Computed values

- amorphous InGaZnO4 with 6.9 OH per nm², band of the O-H stretch of hydrogen-bonded OH bonded to two Zn (one mode per cell) at the reacting site before the step O-H* + O-AlMe2* → (O)2AlMe* + CH4 (earlier: AlMe3 monomer binds at O-H and loses Me as CH4), 1.2 nm² cell: PBEsol (remark: not checked against measurements; one small patch, and a learned potential made the glass) I_IR per cell (E ⊥ surface) 23 km/mol